DFT results

GeSi₂N₄ [Imma, #74], uniaxial [100] strain of +2.4% by GFN1-xTB (tight binding) -> computed band gap 1.17 eV
Li₂MnN₂ [P-3m1, #164] by HSE -> computed band gap 2.15 eV
InNbC₂ [P6₃mc, #186] by GGA-PBEsol -> computed band gap 0.39 eV
ZrGeO4 [Cmmm] by GW (G0W0@PBE) -> computed band gap 2.82 eV